| formula | symmetry | functional | E$_{form}$ [eV atom⁻¹] |
|---|---|---|---|
| Na3AuO | Pm-3m | r²SCAN | -0.92 |